When NbPt$_9$Cu$_2$ [P4/mmm] is calculated with r²SCAN, the nearest-neighbour Pt–Cu distance is 2.70 angstrom, the shortest Pt–Pt distance is 2.74 angstrom and the nearest-neighbour Nb–Pt distance is 2.77 angstrom.
We ran r²SCAN on Y$_2$MgRh$_5$B$_2$ [P4/mbm] and found that its nearest-neighbour Rh–B distance is 2.21 angstrom, its nearest-neighbour Y–B distance is 2.73 angstrom and its nearest-neighbour Mg–Rh distance is 2.76 angstrom.
We ran r²SCAN on TiCoPdSn [F$\bar{4}$3m] and found that its nearest-neighbour Co–Sn distance is 2.72 angstrom and its nearest-neighbour Ti–Pd distance is 2.72 angstrom.
When LaSb$_2$ [P2$_1$/c] is calculated with r2SCAN+rVV10, the shortest Sb–Sb distance is 2.87 angstrom and the nearest-neighbour La–Sb distance is 3.27 angstrom.
When Sc$_5$MgIn$_6$ [Immm] is calculated with r²SCAN, the nearest-neighbour Sc–In distance is 3.10 angstrom and the nearest-neighbour Mg–In distance is 3.13 angstrom.
When CuGaTeSe [R3m] is calculated with r2SCAN+rVV10, the nearest-neighbour Cu–Se distance is 2.42 angstrom, the nearest-neighbour Cu–Te distance is 2.49 angstrom and the nearest-neighbour Ga–Te distance is 2.56 angstrom.
When Al$_2$SbP [P$\bar{4}$m2] is calculated with r2SCAN+rVV10, the nearest-neighbour Al–P distance is 2.42 angstrom and the nearest-neighbour Al–Sb distance is 2.61 angstrom.
When KLiBaCl$_4$ [P2$_1$/m] is calculated with r2SCAN+rVV10, the nearest-neighbour Li–Cl distance is 2.29 angstrom, the nearest-neighbour Ba–Cl distance is 3.06 angstrom and the nearest-neighbour K–Cl distance is 3.13 angstrom.
We ran r2SCAN+rVV10 on Ca$_2$BrClF$_2$ [P4mm] and found that its nearest-neighbour Ca–F distance is 2.31 angstrom, its nearest-neighbour Ca–Cl distance is 2.92 angstrom and its nearest-neighbour Ca–Br distance is 3.05 angstrom.
When La2Rh5SnB2 [P4/mbm] is calculated with r²SCAN, the nearest-neighbour Rh–B distance is 2.27 angstrom, the nearest-neighbour La–B distance is 2.83 angstrom and the nearest-neighbour Rh–Sn distance is 2.88 angstrom.
We ran r²SCAN on Ni$_{15}$GaAl$_4$ [P4/mmm] and found that its nearest-neighbour Ni–Al distance is 2.49 angstrom, its shortest Ni–Ni distance is 2.49 angstrom and its nearest-neighbour Ni–Ga distance is 2.50 angstrom.
When Mn$_4$InSnC$_2$ [P$\bar{6}$m2] is calculated with r²SCAN, the nearest-neighbour Mn–C distance is 2.01 angstrom, the nearest-neighbour Mn–In distance is 2.87 angstrom and the nearest-neighbour Mn–Sn distance is 2.92 angstrom.
We ran r²SCAN on Ba12IrAu6 [R-3] and found that its nearest-neighbour Ba–Ir distance is 3.02 angstrom and its nearest-neighbour Ba–Au distance is 3.20 angstrom.
When CuUCl$_6$ [Cm] is calculated with r2SCAN+rVV10, the nearest-neighbour Cu–Cl distance is 2.24 angstrom and the nearest-neighbour U–Cl distance is 2.48 angstrom.
When CuAgZn$_3$ [Pnma] is calculated with r²SCAN, the nearest-neighbour Cu–Zn distance is 2.51 angstrom and the nearest-neighbour Ag–Zn distance is 2.66 angstrom.
We ran r2SCAN+U on BaFe(AsO$_4$)$_2$ [C2] and found that its nearest-neighbour As–O distance is 1.67 angstrom, its nearest-neighbour Fe–O distance is 2.00 angstrom and its nearest-neighbour Ba–O distance is 2.81 angstrom.